Simulation summary

Within RPBE, RhAl (Pm-3m) (in shear on (110) along [1-11], other stresses relaxed) is found to have a true shear stress (at 1.4% shear strain) of 1.23 GPa, a true shear stress (at 3.5% shear strain) of 2.67 GPa, a true shear stress (at 7% shear strain) of 4.30 GPa, a true shear stress (at 10.5% shear strain) of 6.23 GPa, a true shear stress (at 14% shear strain) of 7.93 GPa and a true shear stress (at 17.5% shear strain) of 9.51 GPa.
Within r2SCAN meta-GGA, a Zn atom (bonded to 4 O; 2.52 Å from the defect) at an O vacancy holding two H (charge +2; as one H on metal and a hydroxyl; the missing O was bonded to 1 Ga and 3 Zn; nearest metals Ga at 1.7 Å, Zn at 2.3 Å, Zn at 2.8 Å, Zn at 3.0 Å and Zn at 3.4 Å) in amorphous GaZnO_x (Ga/Zn = 1/2) (remark: not checked against measurements; a learned potential made the glass; without the cell's charged background, about 0.2 eV higher per unit of positive charge; with the core hole its sign may differ) is found to have an initial-state Zn 1s binding-energy shift (relative to its element's mean in the defect-free film) of 0.59 eV and an initial-state Zn 1s binding-energy shift (relative to the same atom without the defect) of 0.49 eV.
The etch step (*Ge)2(*GeH)Ge• + HCl(g) → (*Ge)2(*GeH)GeCl + H(g) (the dangling bond taking Cl from HCl) on H-Ge(100) surface (2×1, 1 H on each dimer atom) (1.28 nm² surface cell) was studied in r²SCAN+rVV10 (remark: its k-points omit Γ, so the gap may be too wide), where its calculated gap of the thin slab with its surface states (before the step) equals 0.75 eV, its calculated gap of the thin slab with its surface states (at the transition state) equals 1.38 eV and its calculated gap of the thin slab with its surface states (after the step, with any gaseous product gone) equals 1.39 eV.
Within LDA + Landauer transport, the Co impurity in a Σ5(001) twist boundary of FCC Cu (Cu-site substitution, solute areal density 3.13 nm⁻²) (remark: the same calculation in r2SCAN missed its lab check on pure metals' clean boundaries; the functionals differ widely on the added resistance; what a magnetic solute adds depends strongly on the functional; may not be converged) is found to have a specific resistance added to the clean boundary's of 0.235 fΩ m², a specific resistance of 0.395 fΩ m², a mean electron reflection probability of 30.5 % and a Landauer conductance per area of 0.7715 ×10¹⁵ S/m².
B_Si–Mg_Si in 4H-SiC (4H polytype, charge -2, spin 1/2, on the quasi-cubic site of Si and the quasi-cubic site of Si, about C1 symmetry, nucleus: C with 4 Si at 1.87 to 1.90 Å, 2.88 Å from the atom with the most spin) was studied in r²SCAN on HSE06 geometries (remark: in a test radical the isotropic part was over 25% off the all-electron value), where its isotropic ¹³C hyperfine coupling a equals 17.0 MHz and its axial ¹³C hyperfine coupling b (A∥ = a + 2b) equals 6.61 MHz.
the surface reaction HfNF3(ads) + H(ads) → HfNF2(ads) + HF(ads) on Hf/N-terminated HfN(100) was studied in harmonic transition-state theory on r²SCAN+rVV10//rev-vdW-DF2 (remark: the same calculation in rev-vdW-DF2 missed its lab check on barriers; a much lower path may exist; the saddle is mainly another motion than the bond's breaking; a reactant or product has no intact minimum), where its log10 of the forward rate constant in s⁻¹ (200 °C, per site at unit coverages) equals -26.9, its log10 of the forward rate constant in s⁻¹ (300 °C, per site at unit coverages) equals -19.7 and its log10 of the forward rate constant in s⁻¹ (400 °C, per site at unit coverages) equals -14.6.
Within DD-r²SCAN, Te_As–V_In in CuAu-I ordered In0.5Ga0.5As (P-4m2) (ordered alloy, ground-state structure in each charge state) (remark: not checked against measurements) is found to have a relaxation volume (charge -2, Fermi level at the valence band top) of -14.6 Å³, a relaxation volume (charge -2, Fermi level at the conduction band bottom) of -46.5 Å³, a slope of the formation energy with tensile biaxial strain in the (001) plane (charge -2, Fermi level at the valence band top) of 153 meV/%, a slope of the formation energy with tensile strain under uniaxial stress along [100] of the tetragonal cell (charge -2, Fermi level at the valence band top, minimum over orientations) of 68 meV/% and a slope of the formation energy with tensile strain under uniaxial stress along [100] of the tetragonal cell (charge -2, Fermi level at the valence band top, maximum over orientations) of 82 meV/%.
Within PBEsol ΔSCF on r²SCAN+rVV10 geometries, an N atom (in H3N2; bonded to H and N, and to 2 Al of the surface) of the adsorbed product of the step N2H4 → NHNH2* + H* (N2H4 dissociates at a bond to H) on clean Al(111) surface (adsorbed at an areal density of 0.91/nm²) (remark: not checked against measurements; the product may have lower forms) is found to have a core-level N 1s binding-energy shift (relative to N bonded to 2 H and N in gaseous N2H4, after adding the adsorbate-free surface's work function) of -1.91 eV.
A vanadium dopant on a hafnium site in monoclinic HfO2 (P2_1/c) (charge +2, spin 1/2, about C1 symmetry, nucleus: O with 1 V at 1.87 Å and 3 Hf at 2.29 to 2.78 Å, 2.44 Å from the atom with the most spin) was studied in r²SCAN on HSE06 geometries (remark: a lower, rearranged state exists; in a test radical the isotropic part was over 25% off the all-electron value), where its isotropic ¹⁷O hyperfine coupling a equals -23.8 MHz and its axial ¹⁷O hyperfine coupling b (A∥ = a + 2b) equals -17.3 MHz.
copper solute at the Σ3[1-10](111) symmetrical tilt grain boundary in body-centered cubic tungsten (W substitutional site, 2.9 Å off the boundary plane, 1 solute/0.70 nm²) was studied in r2SCAN meta-GGA (remark: this method missed its lab check), where its segregation energy from a substitutional site in bulk W (negative if bound) equals 0.23 eV.
W_Ga + H near the interface of amorphous HfO2 on amorphous InGaZnO4 (6.1 Å from interface 1 on the amorphous InGaZnO4 side) was studied in HISS (remark: one site in one model; shallow levels aren't counted; includes a wider rearrangement of the stack), where its stable charge across the gap of amorphous InGaZnO4 equals 4 e.
Within DD-PBE0 on HSE06 geometries, C_As–Ga_As in As1 Ga1 (charge 0, spin 1/2, about Cs symmetry, nucleus: Ga with 1 Ga at 2.38 Å and 3 As at 2.45 to 2.47 Å, 2.38 Å from the atom with the most spin) (remark: probably depends on the cell's size) is found to have a net spin on the atom (in its Voronoi cell) of 0.001 electrons.
a single Au adatom on Ru(0001) under 1.5% of biaxial tension was studied in RPBE (remark: not checked against measurements), where its hopping diffusion barrier in the easiest direction equals 0.093 eV.
The adsorbed product of the step CCTBA → CO* + C11H10Co2O5* (CCTBA dissociates at its Co-C bond) on clean Mo(110) surface (adsorbed at an areal density of 0.89/nm²) was studied in r²SCAN on r²SCAN+rVV10 geometries (remark: the product may have lower forms), where its work function with the adsorbate equals 4.48 eV.
C_N–C_N in Al1 N1 (charge +3, spin 1/2, about Cs symmetry, nucleus: N with 4 Al at 1.85 to 1.90 Å, 3.33 Å from the atom with the most spin) was studied in HSE06 hybrid DFT, where its principal ¹⁴N hyperfine value (smallest in size) equals 3.21 MHz, its principal ¹⁴N hyperfine value (middle in size) equals 3.27 MHz, its principal ¹⁴N hyperfine value (largest in size) equals 7.20 MHz and its core-polarization part of the isotropic ¹⁴N hyperfine coupling equals -1.18 MHz.
Within RPBE + defect scattering theory, interstitial C next to a vacancy of Ti in TiSi2 (Cmcm) (in a hole beside the vacant site) (remark: not checked against measurements) is found to have a residual resistivity in the dilute limit (averaged over directions) of 89.6 μΩ cm per at.%.
Within LAK on r²SCAN geometries, a Zn atom (bonded to 4 O at 1.85 to 2.11 Å) in amorphous In-Ga-Zn oxide (In:Ga:Zn = 2:3:1) (defect-free, quenched sample 6) (remark: such values missed their lab check; a learned potential made the glass) is found to have a quadrupole coupling C_Q of ⁶⁷Zn of 32.8 MHz.
Within r²SCAN+rVV10, HfO2:(V,N) in the polar Pca2₁ phase, 12.5% cation-site V and 6.25% anion-site N (zero stress, one Hf28V4O60N4 special quasirandom structure (SQS)) (remark: not checked against measurements) is found to have a Hill bulk modulus of 180 GPa and a Hill shear modulus of 87 GPa.
Within TASK, an O-vacancy complex with 2 N in place of 2 neighboring O, near the interface between amorphous SiO2 and the amorphous InGaZnO4 beneath it (1.6 Å from interface 1 on the amorphous SiO2 side) (remark: one site in one model; includes a wider rearrangement of the stack; an unsure charge correction; the same calculation in HSE06 missed its lab check) is found to have a transition level above valence band of amorphous InGaZnO4 (+4/+3) of 0.64 eV.
the reaction Al(C2H5)(dmap)* → Al(dmap)* + C2H5* on Al-terminated Ni2Al3(10-11) (dmap: 1-dimethylamino-2-propoxide) was studied in r²SCAN+rVV10//rev-vdW-DF2 (remark: the same calculation in rev-vdW-DF2 missed its lab check), where its activation barrier from the adsorbed reactant equals 0.85 eV.
Within HSE06 hybrid DFT, Ti_Mg–H_i in Mg1 O1 (charge -1, spin 1, about C3v symmetry, nucleus: O with 6 Mg at 2.09 to 2.12 Å, 3.61 Å from the atom with the most spin, mean of 3 alike) is found to have a principal ¹⁷O hyperfine value (smallest in size) of 0.03 MHz, a principal ¹⁷O hyperfine value (middle in size) of 0.07 MHz, a principal ¹⁷O hyperfine value (largest in size) of -0.87 MHz and a core-polarization part of the isotropic ¹⁷O hyperfine coupling of 0.07 MHz.
Within HISS, the point defect Mn_Ti in anatase TiO2 (I4_1/amd) (net spin moment: 4 μB for charge -1, 5 μB for charge -2) is found to have a mass-weighted displacement ΔQ between the charge states (-1/-2) of 2.41 amu^½ Å and a largest displacement of an atom between the charge states (-1/-2) of 0.31 Å.
Within r2SCAN meta-GGA, an O atom (bonded to 4 Zn; 2.73 Å from the defect) at interstitial H (charge -1; as H on metal; nearest metals Zn at 1.6 Å, Zn at 2.2 Å, Zn at 2.7 Å, In at 2.8 Å and Zn at 3.0 Å) in amorphous InZnO_x (In/Zn = 2/1) (remark: such values missed their lab check; a learned potential made the glass; usually not the lowest form at this charge; includes a lasting rearrangement of the glass; the sign means little, as η is near 1) is found to have a quadrupole coupling C_Q of ¹⁷O of 1.62 MHz and a field-gradient asymmetry η of 0.99.
Within r²SCAN ΔSCF on r²SCAN+rVV10 geometries, a Sn atom (in C6H18SbSi2Sn; bonded to Sb, and to O of the surface) of the adsorbed product of the step O-SnCl* + Sb(SiMe3)3 → O-Sn(Sb(SiMe3)2)* + SiMe3Cl (earlier: SnCl2 binds at O-H and loses Cl as HCl) on hydroxylated α-cristobalite SiO2(101) (single silanols, 4.9 OH/nm²) (adsorbed at an areal density of 0.61/nm²) (remark: not checked against measurements; the product may have lower forms) is found to have an initial-state part of the Sn 3d5/2 shift (relative to Sn bonded to 2 Cl in gaseous SnCl2) of -1.07 eV.